Calculated properties

When MgZnO2(Pmc21):Nb_Mg 12.5%, 2.6×10²¹ cm⁻³ (atomically ordered alloy, neutral dopants on a regular lattice, r2SCAN cell of the dopant-free crystal, SOC off) is calculated with LAK on r2SCAN geometries (remark: not checked against measurements), the mean energy of the minority-spin Nb d level in the conduction band (above the valence band edge) is 6.11 eV, the bottom of the minority-spin Nb d level in the conduction band (above the valence band edge) is 5.58 eV, the top of the minority-spin Nb d level in the conduction band (above the valence band edge) is 7.62 eV, the filling of the minority-spin Nb d level in the conduction band is 0.0 % and the share on Nb of the minority-spin Nb d level in the conduction band is 60 %.